rev-vdW-DF2//r2SCAN+rVV10 run on SiMe3(OMe) adsorbed on Si(100)-(2×1), with one Cl on each dimer atom, coverage 0.85 per nm², intact (remark: not checked against measurements) finished: E_slab+ads − E_slab − E_ads,free = -0.33 eV
DFT-HSE06 run on Si dangling bond (backed by two Si and one O) with added Br near the interface of HfO2/SiO2 on Si(001), 0.6 Å into the Si from interface 1, the upper (001) face of Si against SiO2 (remark: one site in one model; the site was built around H, so may be tight; a lower structure may be missing; not checked against measurements) finished: energy of passivation with Br2 molecules as the source or sink of atoms (E_F midway between the Si VBM and CBM, negative if exothermic) = -1.85 eV, energy of the passivation reaction consuming HBr and liberating 1/2 H2, for a Fermi level in the middle of the Si gap (negative values exothermic) = -1.30 eV
CCSD(T)//ωB97X-D3(BJ) run on gas-phase dissociation SiH2(py) → SiH(py) + H, py: pyridine (remark: not checked against measurements) finished: ΔE_diss(0 K) = 3.07 eV
ωB97M-V//ωB97X-D3(BJ) run on the gas-phase dissociation SiHFBrI⁻ → SiHFBr⁻ + I (remark: not checked against measurements) finished: dissociation energy at 0 K = 1.82 eV
rev-vdW-DF2 run on cyclo[CH2CH2CH2CH2CH2CH2] adsorbed on Al-terminated RuAl(100) finished: C–C bond length in the adsorbate = 1.53 angstrom
r2SCAN + T-matrix and Boltzmann transport run on AsGa, H_As, charge -2, H relaxed off the site, like an interstitial beside a vacancy, no free-carrier scattering (remark: this method missed its lab check on dopants that give free carriers; the defect's scattering is probably a little low; may not be converged in the phonon mesh; rough, as an atom is too loosely held to be harmonic) finished: n_defect for a 10% reduction in κ_L at 300 K = 1.5e+18 cm^-3, n_defect for a 50% reduction in κ_L at 300 K = 2.3e+19 cm^-3
DFT-HSE06 run on monoclinic O2Zr, Te_O, on the O site with 3 Zr neighbours at a mean 2.09 Å, net spin 1 μB at charge +1 and 0 μB at charge 0 (remark: it has rearranged away from the named sites; one charge is never the lowest (negative U); the host also self-traps holes; such values missed their lab check) finished: full width at half maximum of the emission band at 0 K for hole capture at charge 0 = 0.45 eV
ωB97M-V//ωB97X-D3(BJ) run on gas-phase ion-pair formation e⁻ + TiCl2(NMe2)2 → TiCl2(NMe2)⁺ + NMe2⁻ + e⁻ (remark: not checked against measurements) finished: thermodynamic energy threshold E_thr at 0 K = 10.28 eV
PBE0-D3(BJ) run on gaseous SF5 finished: dipole moment = 0.26 D, HOMO level = -8.92 eV, calculated ε_LUMO − ε_HOMO = 4.47 eV, ZPE = 40.4 kJ/mol, molar entropy under standard conditions of pressure, 298 K = 309 J/(mol K), harmonic vibrational frequency of the most intense IR band = 828 cm^-1
HSE06 ΔSCF on r2SCAN+rVV10 geometries run on gaseous (2,4-dimethylpentadienyl)(ethylcyclopentadienyl)ruthenium (Ru(EtCp)(dmpd)), Ru atom (bonded to 10 C), isolated molecule (remark: its lab check passed, but lacked some of these elements; less sure for a transition metal in a compound) finished: core-level Ru 3d5/2 binding-energy shift (relative to Ru bonded to 10 C in gaseous RuCp2) = -0.15 eV
HSE06 on r2SCAN geometries run on a-In-Zn-O (cation ratio In:Zn = 1:5), In atom (neighbours O at 2.04, 2.10, 2.17 and 2.33 Å; H at 1.80 and 2.35 Å; nearest metal Zn at 2.98 Å; 1.8 Å from the defect) at an O vacancy holding two H (charge 0; as two H on metals; the missing O was bonded to 3 In; nearest metals In at 2.0 Å, In at 2.3 Å, In at 2.8 Å, Zn at 3.5 Å and Zn at 3.6 Å) (remark: such values missed their lab check, which had only other elements; a learned potential made the glass) finished: ¹¹⁵In NMR quadrupolar coupling parameter C_Q = 392 MHz, asymmetry parameter η of the electric field gradient tensor = 0.39
RPBE run on Zn at the Σ3(111)[1-10] symmetric tilt CTB of fcc Cu, 1.51 solute atoms per nm² (remark: the same calculation in r2SCAN missed its lab check; the solute's site lies off the boundary plane) finished: strongest-binding-site segregation energy, relative to the most stable site in bulk Cu (negative if bound) = 0.00 eV
r2SCAN+rVV10 run on ZnS(110) (B3 structure) with a partially dissociated H2S layer (1:1 with surface Zn, one-third present as SH + H), band of the bend of SH bonded to Zn (mixed with the bend of SH bonded to three Zn; one mode per cell), 1.2 nm² cell finished: contrib. of named motion to band = 68 %
r2SCAN with HSE06 band edges run on O4SiZr in I4_1/amd, P_Si, in the growth that favours it most, with chemical potentials relative to the elements of 0 eV for P and -2.24 eV for Si (remark: not checked against measurements) finished: formation energy at the VBM for charge state +1 = -3.96 eV, formation energy at the VBM for charge state -1 = 7.31 eV, formation energy with the Fermi level at midgap = -0.73 eV
PBE0-D3(BJ) on r2SCAN+rVV10 geometries run on hydrogenated amorphous silicon nitride (SiN:H) with 20% H (modelled as Si44N62H26), reaction Si-H + HF → Si-F + H2 of one molecule with one Si-H bond, at one 1.47 Å bond picked as typical, with the attacked Si bonded to H at 1.47, N at 1.72, N at 1.75 and N at 1.85 Å, and the leaving H to 1 Si (remark: barely checked against measurements; the glass is a bond-switching model; probably about 0.2 eV too low, to judge by coupled cluster on molecules) finished: energy of the transition state with respect to the separated reactants (free molecule and glass) = 1.42 eV
rev-vdW-DF2 run on SiCl2I(ads) → SiCl2(ads) + I(ads) on Si-terminated TaSi2(10-12) (remark: this method missed its lab check) finished: transition-state energy relative to the adsorbed reactant = 0.09 eV
TASK on r2SCAN geometries run on P-4m2 Si3Ge with 7.5×10²⁰ B atoms/cm³ occupying 6.25% of the Ge positions, ordered alloy, periodic array of neutral dopants, at the undoped r2SCAN lattice, no spin-orbit coupling (remark: not checked against measurements) finished: E_VBM − E_F (pristine host, rigid bands, equal hole concentration) = 0.318 eV, N(E_F) of the undoped host with rigid bands at the same hole concentration = 4e+21 per eV per cm³
r2SCAN with HSE06 band edges run on SeZn, Ti_Zn (remark: less sure for a partly filled d or f shell; the host's gap may be too narrow; this method missed its lab check) finished: trap level E_t − E_v (+/2+) = 0.66 eV, trap depth E_c − E_t (+/2+) = 1.76 eV, trap level E_t − E_v (0/+) = 1.48 eV, trap depth E_c − E_t (0/+) = 0.94 eV; vs experiment: SeZn (F-43m): defect level above the valence band 1.75 eV (for Ti, donor (0/+), substitutional on cation site)
CCSD(T)//ωB97X-D3(BJ) run on gas-phase dissociative electron attachment e⁻ + Me2NNH2 → (CH3)2NNH + H⁻, parent molecule: 1,1-dimethylhydrazine (remark: not checked against measurements) finished: thermodynamic energy threshold E_thr at 0 K = 2.70 eV
ωB97M(2) with measured sublimation enthalpies and rev-vdW-DF2's formation energy of the solid run on reaction Co(acac)3(g) + 2 SiH3Cl(g) → CoSi2(s) + 2 CH3CCH(g) + 3 CH2CO(g) + 3 CO(g) + 11/2 H2(g) + 2 HCl(g), acac: acetylacetonate (remark: the same calculation in ωB97M-V missed its lab check) finished: ΔH_rxn(298 K) = 11.38 eV
ωB97M-V//ωB97X-D3(BJ) run on gas-phase dissociation pyridazine⁺ → C4H3N2 (SMILES [c]1ccnnc1) + H⁺ (remark: not checked against measurements) finished: dissociation energy at 0 K = 9.66 eV
DFT-r2SCAN run on wurtzite AlN with 41.7% Gd on the cation sublattice, stress-free, one quasi-random Al28Gd20N48 cell (remark: the same calculation in r2SCAN+rVV10 missed its lab check) finished: ε∞ (E ⊥ c) = 5.63, extraordinary component of the high-frequency dielectric tensor, E ∥ c = 5.66
PBEsol on r2SCAN+rVV10 geometries run on t-HfO2 (112) slab in vacuum (P42/nmc, 5 cation layers), indexed on a 3.6 × 3.6 × 5.2 Å cell, bare, held to its symmetry (remark: not checked against measurements; keeps its phase only while its symmetry is held) finished: surface energy (mean of both faces) = 1.77 J/m², energy measured from that of the bulk P21/c monoclinic structure = 939.1 meV per cation, absolute difference in E_vac between the top and bottom surfaces = 0.00 eV
harmonic transition-state theory on RPBE//rev-vdW-DF2 run on MoNBr3(ad) → MoNBr2(ad) + Br(ad) on β-Mo2N(001) (Mo/N-terminated) (remark: the barrier may be far too high, as the path may not begin at the reactant's lowest pose) finished: decadic logarithm of the forward rate coefficient in s⁻¹ at 200 °C = 9.6, decadic logarithm of the forward rate coefficient in s⁻¹ at 300 °C = 10.1, decadic logarithm of the forward rate coefficient in s⁻¹ at 400 °C = 10.5, log10 of the site-normalized backward rate constant in s⁻¹ at unit coverages, 300 °C = 9.1
PBE0-D3(BJ)//ωB97X-D3(BJ) run on an intermediate of the gas-phase addition RuOF4 + BH3 → RuH(BH2O)F4, singlet, with both the old and the new bonds (remark: not checked against measurements; spin-contaminated) finished: ΔH(298 K) relative to separated reactants = -48.9 kJ/mol
rev-vdW-DF2 run on decomposition of surface-bound (CH3)3CNH2 to surface-bound CH3C(CH2)(CH3)NH2 and H on Rh(111) with 7.9 coadsorbed NH per nm², 1.01 nm² cell (remark: this method missed its lab check on clean surfaces' barriers; the layer rearranges into a higher form than its reference, and a lower one may exist) finished: transition-state energy relative to the adsorbed reactant = 1.61 eV, apparent activation energy relative to the gas-phase reactant = 1.06 eV
LDA on PBEsol geometries run on Si2W in I4/mmm, randomly distributed substitutional Si on W sites, 5.8 per 100 lattice sites, or 17% of the W sites finished: electronic density of states at the Fermi energy, N(E_F) = 0.24 states/(eV atom)
harmonic transition-state theory on r2SCAN+rVV10//rev-vdW-DF2 run on elementary step C2H6* → C2H5* + H* at the Al/Rh-terminated (110) surface of RhAl (remark: the same calculation in rev-vdW-DF2 missed its lab check on barriers) finished: decadic logarithm of the forward rate coefficient in s⁻¹ at 200 °C = 4.8, decadic logarithm of the forward rate coefficient in s⁻¹ at 300 °C = 6.0, decadic logarithm of the forward rate coefficient in s⁻¹ at 400 °C = 6.9, log10 of the site-normalized backward rate constant in s⁻¹ at unit coverages, 300 °C = 8.6, log10 of the reactive sticking probability at 300 °C = -5.6
HSE06 (partly with r2SCAN force constants) + T-matrix and Boltzmann transport run on OZn, C_Zn, charge +2, C relaxed off the site, no free-carrier scattering, 1e20 defects/cm³ (remark: the same calculation in r2SCAN missed its lab check on dopants that give free carriers; rough, as an atom is too loosely held to be harmonic) finished: mean phonon-defect scattering rate at 1.5 THz (mass perturbation only) = 0.45 ns⁻¹, mean phonon-defect scattering rate at 2 THz (mass perturbation only) = 1.3 ns⁻¹, mean phonon-defect scattering rate at 3 THz (mass perturbation only) = 8.2 ns⁻¹, mean phonon-defect scattering rate at 4 THz (mass perturbation only) = 27 ns⁻¹
rev-vdW-DF2//r2SCAN+rVV10 run on otherwise clean 2×1-reconstructed Ge(001) with the first atom's dimer partner replaced by one As atom, reaction H* + H* → H2(g) (recombinative desorption) at neighbouring atoms of two dimers in one row (Ge-H and Ge-H), 2.56 nm² cell (remark: r2SCAN+rVV10 missed its lab check on barriers) finished: E_a = 1.32 eV, reverse barrier from the adsorbed products = 0.49 eV
scalar-relativistic r2SCAN run on an isolated pair of neutral Ca and Ag atoms, lowest electronic state found, relative to the separate atoms (remark: not checked against measurements) finished: potential energy of interaction with the atoms 0.25 Å apart = 9756.4 eV, potential energy of interaction with the atoms 0.3 Å apart = 6502.7 eV, potential energy of interaction with the atoms 0.35 Å apart = 4378.7 eV, potential energy of interaction with the atoms 0.4 Å apart = 3063.9 eV, potential energy of interaction with the atoms 0.45 Å apart = 2215.0 eV, potential energy of interaction with the atoms 0.5 Å apart = 1642.2 eV
LAK on r2SCAN geometries run on amorphous indium gallium zinc oxide with an atomic ratio of In:Ga:Zn = 2:1:2, O atom (bonded to 2 In, 1 Ga and 1 Zn; 3.53 Å from the defect) at an O vacancy holding two H (charge +2; as one H on metal and a hydroxyl; the missing O was bonded to 2 In and 2 Zn; nearest metals In at 2.2 Å, In at 2.6 Å, Zn at 2.7 Å, Zn at 3.0 Å and In at 3.8 Å) (remark: such values missed their lab check; a learned potential made the glass; the structure isn't a minimum in HSE06; the sign means little, as η is near 1) finished: ¹⁷O quadrupolar coupling constant C_Q = 0.65 MHz